Relaxed structures from a DFT study of Ni on Ga's site at the perfect screw dislocation in GaAs (F-43m)

They can include metastable forms and reference structures, such as a clean host or a free molecule. Learned potentials proposed many of the starting structures, and made any amorphous part.

The defect in the dipole's cell (As288Ga287Ni, net moment 1 μB), relaxed in r2SCAN:
576
Lattice="21.2493 -19.6576 2.0034 20.655 19.6576 -2.0062 0 0 16.0337" pbc="T T T"
Ga 30.106 10.228 -0.975
As 27.776 9.456 -0.761
Ga 13.837 6.89 -0.672
As 13.84 9.344 -0.739
As 25.477 6.145 -0.587
Ga 16.153 10.179 -0.592
Ga 23.124 10.255 -0.571
As 16.15 12.634 -0.554
Ga 25.428 13.555 -0.592
As 18.509 6.124 -0.505
Ga 20.821 6.962 -0.492
As 20.808 9.418 -0.529
As 23.112 12.713 -0.505
Ga 18.459 13.475 -0.469
Ga 18.541 3.67 -0.365
As 18.436 15.929 -0.319
Ga 20.736 16.782 -0.292
Ga 40.731 0.402 0.028
As 20.661 19.232 -0.028
Ga 5.788 0.483 0.114
Ga 29.996 0.548 0.291
As 25.711 -3.661 0.375
Ga 14.123 -2.953 0.382
As 5.687 2.923 0.387
Ga 35.98 3.607 0.431
Ga 28.037 -2.842 0.453
As 33.673 2.731 0.602
Ga 8.002 3.698 0.623
As 11.854 -3.882 0.693
As 8.008 6.164 0.739
Ga 11.811 -6.298 0.772
As 30.413 -6.966 0.874
Ga 31.288 6.954 0.902
As 10.335 9.397 1.003
As 31.292 9.412 0.98
As 9.459 -6.973 1.118
Ga 10.329 6.938 1.075
Ga 32.714 -6.151 1.217
As 28.943 6.249 1.209
Ga 12.666 10.171 1.221
As 32.7 -3.668 1.306
As 12.724 2.79 1.335
Ga 28.956 3.826 1.282
Ga 26.617 10.273 1.287
As 15.015 6.093 1.379
Ga 24.31 6.976 1.429
As 17.32 9.379 1.431
As 24.3 9.437 1.41
As 26.616 12.736 1.362
Ga 14.979 13.449 1.44
Ga 7.038 -2.768 1.53
Ga 15.03 3.635 1.521
As 21.994 6.147 1.515
Ga 17.33 6.923 1.477
Ga 19.634 10.216 1.477
As 19.62 12.671 1.531
Ga 21.931 13.511 1.524
As 4.736 -3.642 1.588
Ga 35.028 -2.928 1.594
As 26.67 2.892 1.56
As 10.711 -0.567 1.66
As 19.714 2.847 1.672
Ga 22.019 3.691 1.653
As 21.893 15.965 1.686
As 34.89 -0.483 1.907
Ga 12.944 0.373 1.919
Ga 26.61 0.423 1.873
As 17.505 -0.453 2.018
As 24.341 -0.402 1.968
Ga 2.283 0.439 2.006
Ga 19.799 0.399 1.96
Ga 37.216 0.375 2.008
As 6.956 -0.332 2.098
As 20.007 -16.806 2.294
Ga 22.31 -15.952 2.309
As 22.203 -3.694 2.281
Ga 17.579 -2.904 2.268
Ga 24.506 -2.841 2.312
As 22.284 -13.498 2.446
As 19.923 -6.988 2.442
Ga 22.234 -6.146 2.444
As 15.275 -3.75 2.401
As 37.169 2.815 2.387
Ga 4.534 3.733 2.409
Ga 17.625 -12.743 2.492
Ga 24.595 -12.66 2.52
As 17.619 -10.285 2.543
As 24.593 -10.202 2.549
Ga 19.933 -9.444 2.493
Ga 15.281 -6.204 2.538
As 15.309 -13.585 2.59
As 26.911 -6.905 2.61
As 29.272 -3.636 2.625
Ga 10.612 -2.914 2.613
Ga 26.906 -9.359 2.684
As 9.175 3.016 2.725
Ga 32.477 3.636 2.738
Ga 12.967 -9.476 2.759
As 12.97 -7.026 2.773
Ga 29.243 -6.102 2.806
As 32.478 6.102 2.833
Ga 30.027 0.602 2.895
Ga 30.112 10.248 3.037
Ga 9.075 0.61 3.069
As 33.92 -7.036 3.215
Ga 8.288 -6.103 3.187
As 30.13 3.006 3.243
Ga 11.522 3.646 3.238
As 11.519 6.116 3.151
Ga 13.84 6.919 3.343
Ga 27.783 7.008 3.267
As 13.827 9.38 3.28
As 27.784 9.463 3.265
As 8.314 -3.631 3.362
Ga 31.566 -2.922 3.368
As 25.47 6.182 3.435
Ga 16.148 10.191 3.42
Ga 23.124 10.243 3.433
Ga 25.426 13.545 3.407
Ga 25.489 3.728 3.544
As 18.505 6.11 3.501
Ga 20.818 6.952 3.512
As 20.808 9.408 3.475
As 16.137 12.647 3.461
As 23.113 12.7 3.497
Ga 18.449 13.483 3.545
As 36.217 -3.755 3.58
As 16.219 2.81 3.583
Ga 18.531 3.654 3.643
Ga 38.517 -2.906 3.703
Ga 3.54 -2.835 3.652
As 23.186 2.885 3.676
As 18.414 15.939 3.699
Ga 20.719 16.789 3.726
As 27.908 -0.339 3.858
As 38.454 -0.454 3.95
As 3.385 -0.395 3.994
As 20.96 -0.425 3.989
Ga 16.265 0.371 3.963
Ga 23.237 0.436 3.955
Ga 40.747 0.402 4.004
As 20.634 19.239 3.998
As 13.937 -0.481 4.068
Ga 5.652 0.441 4.079
Ga 33.898 0.368 4.055
As 23.481 -16.77 4.289
Ga 18.826 -15.998 4.329
As 18.74 -3.727 4.289
Ga 21.04 -2.873 4.256
As 31.666 -0.572 4.306
Ga 18.763 -6.18 4.44
As 25.69 -3.639 4.386
Ga 14.082 -2.925 4.388
As 5.709 2.91 4.398
As 18.801 -13.542 4.475
As 25.761 -13.472 4.531
Ga 21.113 -12.696 4.459
As 21.105 -10.24 4.499
Ga 23.419 -9.398 4.536
As 16.454 -7.02 4.528
As 23.411 -6.94 4.476
Ga 27.99 -2.768 4.453
Ga 35.984 3.634 4.455
Ga 14.146 -12.762 4.64
Ga 16.458 -9.475 4.564
Ga 25.726 -6.097 4.567
As 33.681 2.785 4.64
Ga 28.073 -12.651 4.704
As 14.146 -10.31 4.712
As 28.074 -10.199 4.713
As 11.747 -3.661 4.679
Ga 7.997 3.837 4.685
Ga 11.76 -6.146 4.773
As 7.985 6.26 4.764
As 30.408 -6.965 4.878
Ga 31.284 6.94 4.902
Ga 30.398 -9.419 4.952
As 10.326 9.436 5.021
As 31.289 9.401 4.982
As 9.451 -6.946 5.135
Ga 10.327 6.971 5.086
Ga 32.76 -6.298 5.213
As 28.963 6.163 5.23
As 32.8 -3.883 5.294
Ga 28.958 3.697 5.339
Ga 12.659 10.188 5.266
Ga 26.605 10.287 5.294
As 12.721 2.737 5.372
As 15.013 6.073 5.383
Ga 24.298 6.989 5.447
As 17.323 9.374 5.433
As 24.293 9.445 5.425
As 26.6 12.739 5.374
Ga 7.059 -2.811 5.502
Ga 15.03 3.608 5.537
As 21.987 6.154 5.526
Ga 17.33 6.914 5.483
Ga 19.638 10.213 5.481
As 19.628 12.671 5.533
Ga 14.969 13.449 5.466
Ga 21.942 13.513 5.527
As 4.745 -3.658 5.586
Ga 35.067 -2.955 5.6
As 26.641 2.926 5.566
Ga 9.039 0.556 5.676
As 19.71 2.849 5.68
Ga 22.013 3.701 5.659
As 21.909 15.97 5.684
Ga 26.736 0.488 5.832
As 35.137 -0.505 5.935
Ga 19.779 0.399 5.939
As 17.497 -0.461 5.967
As 6.831 -0.39 6.028
As 24.434 -0.378 5.972
Ga 37.379 0.377 6.02
Ga 12.851 0.33 6.133
Ga 2.275 0.439 6.053
As 20.008 -16.808 6.297
Ga 22.309 -15.958 6.312
As 22.21 -3.68 6.298
Ga 17.566 -2.909 6.268
Ga 24.511 -2.82 6.336
As 15.265 -3.759 6.384
As 37.196 2.812 6.388
Ga 4.53 3.733 6.392
As 22.286 -13.503 6.453
Ga 17.631 -12.732 6.504
Ga 24.597 -12.66 6.529
Ga 19.938 -9.436 6.505
As 19.929 -6.98 6.456
Ga 15.279 -6.213 6.534
Ga 22.241 -6.136 6.459
As 15.317 -13.566 6.611
As 17.624 -10.275 6.557
As 24.587 -10.205 6.557
As 26.896 -6.922 6.614
As 29.213 -3.642 6.615
Ga 12.962 -9.481 6.732
Ga 26.904 -9.379 6.687
As 12.961 -7.026 6.72
As 9.17 2.871 6.657
Ga 29.212 -6.097 6.803
Ga 10.611 -3.014 6.826
Ga 32.435 3.645 6.777
As 32.462 6.108 6.847
As 31.647 -0.589 6.896
Ga 30.107 10.233 7.043
As 10.696 -0.589 7.084
As 11.506 6.107 7.146
Ga 8.268 -6.108 7.208
Ga 31.55 -3.012 7.174
Ga 11.479 3.643 7.209
Ga 27.774 7.018 7.242
As 33.9 -7.018 7.289
As 30.125 2.873 7.322
Ga 13.839 6.89 7.345
As 13.841 9.344 7.28
As 27.777 9.464 7.258
As 8.272 -3.651 7.403
As 25.467 6.181 7.442
Ga 16.155 10.178 7.425
Ga 23.126 10.255 7.447
Ga 25.43 13.556 7.424
As 18.512 6.123 7.512
Ga 20.823 6.962 7.525
As 20.811 9.418 7.487
As 16.15 12.634 7.464
As 23.115 12.713 7.511
Ga 18.46 13.474 7.548
As 36.189 -3.756 7.627
As 16.243 2.817 7.601
Ga 25.48 3.728 7.578
Ga 38.496 -2.907 7.734
Ga 3.558 -2.827 7.652
As 23.175 2.887 7.682
Ga 18.542 3.67 7.653
As 18.433 15.928 7.698
Ga 20.735 16.782 7.725
As 27.777 -0.377 7.925
Ga 33.799 0.329 7.856
Ga 23.225 0.436 7.93
As 38.445 -0.459 8.024
As 3.485 -0.383 8.006
As 20.931 -0.419 7.982
Ga 16.429 0.38 7.969
Ga 40.729 0.401 8.046
As 20.661 19.231 7.989
As 14.187 -0.503 8.057
Ga 5.788 0.484 8.131
As 23.474 -16.767 8.302
Ga 18.839 -15.988 8.338
As 18.73 -3.718 8.298
Ga 21.035 -2.867 8.268
Ga 29.988 0.557 8.295
Ga 18.755 -6.174 8.449
As 25.691 -3.643 8.4
Ga 14.125 -2.954 8.399
As 5.688 2.924 8.404
Ga 35.981 3.609 8.446
As 18.81 -13.536 8.482
As 25.764 -13.467 8.544
Ga 21.119 -12.693 8.465
As 21.109 -10.239 8.508
Ga 23.421 -9.395 8.547
As 16.442 -7.012 8.539
As 23.412 -6.941 8.488
Ga 27.997 -2.784 8.519
Ga 16.449 -9.47 8.575
Ga 25.725 -6.096 8.578
As 33.673 2.735 8.613
Ga 8.003 3.699 8.64
Ga 14.133 -12.745 8.653
Ga 28.07 -12.624 8.75
As 14.127 -10.282 8.72
As 28.071 -10.171 8.74
As 11.855 -3.881 8.71
Ga 11.812 -6.297 8.789
As 8.008 6.167 8.755
As 30.372 -6.888 8.905
Ga 31.289 6.955 8.918
Ga 30.39 -9.373 8.978
As 10.33 9.412 9.011
As 31.293 9.413 8.997
As 9.46 -6.969 9.136
Ga 10.326 6.947 9.086
Ga 32.696 -6.134 9.238
As 28.943 6.253 9.226
Ga 12.663 10.179 9.234
As 32.643 -3.653 9.342
As 12.727 2.786 9.35
Ga 28.953 3.831 9.297
Ga 26.616 10.276 9.306
As 15.017 6.092 9.395
As 17.323 9.378 9.446
As 24.298 9.447 9.436
As 26.616 12.739 9.38
Ga 7.04 -2.768 9.545
Ga 15.031 3.634 9.538
As 21.992 6.154 9.537
Ga 17.332 6.922 9.493
Ga 24.305 6.989 9.459
Ga 19.637 10.216 9.493
As 19.623 12.671 9.546
Ga 14.975 13.452 9.454
Ga 21.934 13.511 9.541
As 4.739 -3.641 9.603
Ga 34.994 -2.92 9.625
As 26.662 2.914 9.569
As 10.711 -0.567 9.678
As 19.713 2.85 9.693
Ga 22.015 3.698 9.674
As 21.897 15.964 9.7
As 34.879 -0.475 9.927
Ga 12.945 0.37 9.935
Ga 26.598 0.45 9.876
As 17.504 -0.452 10.038
As 24.339 -0.404 9.977
Ga 2.283 0.439 10.023
Ga 19.798 0.402 9.981
Ga 37.211 0.376 10.027
As 6.957 -0.332 10.114
As 20.007 -16.806 10.311
Ga 22.31 -15.951 10.327
As 22.217 -3.685 10.304
Ga 17.575 -2.904 10.29
As 15.273 -3.75 10.421
Ga 24.534 -2.843 10.38
As 37.168 2.817 10.404
Ga 4.534 3.733 10.426
As 22.285 -13.496 10.463
Ga 17.626 -12.742 10.509
Ga 24.595 -12.656 10.538
Ga 19.936 -9.44 10.511
As 19.927 -6.984 10.46
Ga 22.237 -6.135 10.468
As 15.31 -13.583 10.607
As 17.621 -10.283 10.56
As 24.593 -10.197 10.567
As 26.899 -6.888 10.636
Ga 15.281 -6.204 10.556
Ga 10.612 -2.914 10.63
Ga 26.903 -9.348 10.707
As 29.152 -3.488 10.748
As 9.175 3.015 10.741
Ga 12.967 -9.476 10.775
As 12.97 -7.026 10.79
Ga 32.476 3.627 10.751
As 32.475 6.095 10.848
Ga 29.196 -6.011 10.866
Ga 30.001 0.583 10.903
Ga 9.075 0.609 11.086
Ga 30.112 10.246 11.054
As 33.913 -7.027 11.227
Ga 8.289 -6.101 11.205
Ga 11.523 3.644 11.249
As 11.521 6.113 11.157
As 30.125 2.993 11.251
Ga 27.783 7.004 11.286
As 13.829 9.382 11.29
As 27.784 9.461 11.284
As 8.314 -3.63 11.38
Ga 31.517 -2.877 11.429
Ga 13.84 6.92 11.356
Ga 16.15 10.191 11.432
Ga 25.426 13.546 11.425
As 18.504 6.112 11.52
As 25.472 6.174 11.458
Ga 20.816 6.955 11.532
As 20.807 9.411 11.495
Ga 23.122 10.247 11.456
As 16.141 12.647 11.471
As 23.112 12.704 11.517
As 36.208 -3.752 11.595
As 16.218 2.811 11.601
Ga 25.494 3.714 11.567
Ga 18.452 13.484 11.558
Ga 38.513 -2.904 11.718
Ga 3.542 -2.835 11.667
As 23.187 2.884 11.695
Ga 18.53 3.656 11.662
As 18.42 15.939 11.708
Ga 20.723 16.789 11.738
As 27.895 -0.459 11.778
As 38.451 -0.453 11.967
As 3.386 -0.395 12.01
As 20.964 -0.425 12.007
Ga 16.265 0.372 11.982
Ga 23.244 0.434 11.965
Ga 40.746 0.402 12.02
As 20.635 19.239 12.013
As 13.936 -0.481 12.086
Ga 5.653 0.44 12.095
Ga 33.893 0.376 12.08
As 23.481 -16.77 12.306
Ga 18.826 -15.996 12.346
As 18.744 -3.726 12.309
Ga 21.048 -2.876 12.274
As 25.871 -3.569 12.372
Ga 14.08 -2.926 12.406
As 31.656 -0.542 12.352
As 5.709 2.909 12.414
As 18.803 -13.539 12.491
As 25.761 -13.47 12.548
Ga 21.116 -12.691 12.476
As 21.112 -10.232 12.516
As 16.454 -7.021 12.546
As 23.429 -6.922 12.494
Ga 18.763 -6.179 12.457
Ga 35.985 3.637 12.472
Ga 16.457 -9.476 12.581
Ga 23.428 -9.383 12.555
Ga 25.738 -6.03 12.594
Ni 28.065 -2.68 12.613
Ga 14.144 -12.765 12.657
Ga 28.074 -12.648 12.721
As 14.145 -10.312 12.728
As 28.074 -10.195 12.729
As 11.745 -3.662 12.697
As 33.682 2.791 12.658
Ga 7.997 3.836 12.7
Ga 11.759 -6.148 12.791
As 7.986 6.258 12.778
As 30.398 -6.953 12.892
Ga 31.283 6.93 12.918
Ga 30.397 -9.41 12.962
As 10.335 9.418 13.02
As 31.287 9.394 12.999
Ga 10.332 6.96 13.092
As 9.451 -6.947 13.153
Ga 32.751 -6.29 13.225
As 28.962 6.147 13.245
As 32.794 -3.876 13.309
Ga 12.662 10.188 13.277
Ga 26.604 10.284 13.312
As 12.719 2.737 13.388
Ga 28.966 3.676 13.352
As 15.01 6.075 13.398
As 17.321 9.376 13.449
As 24.293 9.44 13.444
As 26.599 12.737 13.392
Ga 7.059 -2.811 13.519
As 21.986 6.153 13.545
Ga 17.326 6.916 13.5
Ga 24.3 6.981 13.467
Ga 19.636 10.215 13.499
As 19.627 12.673 13.549
Ga 14.976 13.447 13.476
Ga 21.94 13.516 13.545
As 4.745 -3.658 13.603
Ga 35.064 -2.952 13.619
As 26.668 2.848 13.56
Ga 15.028 3.61 13.553
Ga 9.039 0.557 13.692
As 19.711 2.849 13.698
Ga 22.015 3.698 13.676
As 21.909 15.972 13.701
Ga 26.766 0.373 13.829
As 17.499 -0.461 13.985
As 35.135 -0.503 13.954
As 6.831 -0.39 14.044
As 24.439 -0.401 13.98
Ga 19.782 0.399 13.954
Ga 37.377 0.378 14.038
Ga 12.85 0.33 14.149
Ga 2.275 0.439 14.069
As 20.007 -16.808 14.314
Ga 22.309 -15.958 14.329
As 22.241 -3.685 14.301
Ga 17.566 -2.909 14.284
Ga 24.568 -2.851 14.308
As 15.265 -3.759 14.401
As 37.195 2.813 14.405
Ga 4.529 3.731 14.408
As 22.287 -13.503 14.469
Ga 17.632 -12.731 14.52
Ga 24.597 -12.659 14.546
Ga 19.939 -9.435 14.521
As 19.93 -6.98 14.472
Ga 22.243 -6.138 14.471
As 15.318 -13.564 14.628
As 17.625 -10.275 14.573
As 24.59 -10.205 14.574
As 26.911 -6.919 14.626
Ga 15.277 -6.214 14.551
As 29.223 -3.687 14.566
Ga 12.96 -9.485 14.749
Ga 26.905 -9.374 14.704
As 12.959 -7.029 14.737
As 9.169 2.871 14.674
Ga 10.609 -3.015 14.843
Ga 32.437 3.641 14.798
Ga 29.236 -6.111 14.853
As 31.648 -0.617 14.94
As 32.461 6.105 14.865
As 10.695 -0.589 15.101
Ga 8.267 -6.109 15.226
Ga 31.527 -3.054 15.203
Ga 11.478 3.643 15.225
As 11.505 6.105 15.162
As 33.908 -7.018 15.293
As 30.129 2.864 15.343
Ga 27.776 7.007 15.257
As 8.27 -3.652 15.42
As 36.211 -3.758 15.63
As 16.241 2.818 15.617
Ga 25.5 3.677 15.583
Ga 38.51 -2.908 15.742
Ga 3.558 -2.827 15.669
As 23.183 2.874 15.694
Ga 33.797 0.322 15.879
Ga 23.236 0.422 15.941
As 38.449 -0.46 16.038
As 3.484 -0.383 16.023
As 20.938 -0.424 15.996
As 27.796 -0.419 15.966
Ga 16.428 0.381 15.984
As 14.186 -0.502 16.074
As 23.473 -16.768 16.318
As 18.738 -3.72 16.308
Ga 21.047 -2.872 16.268
Ga 18.838 -15.988 16.355
As 18.809 -13.536 16.499
Ga 21.118 -12.695 16.482
As 21.108 -10.241 16.524
As 23.414 -6.947 16.501
Ga 18.755 -6.175 16.464
As 25.763 -13.471 16.559
Ga 16.448 -9.47 16.591
Ga 23.421 -9.4 16.563
As 16.442 -7.013 16.555
Ga 25.731 -6.112 16.588
Ga 14.132 -12.746 16.67
As 14.126 -10.283 16.737
Ga 28.069 -12.628 16.764
As 28.076 -10.18 16.753
Ga 30.412 -9.421 16.985
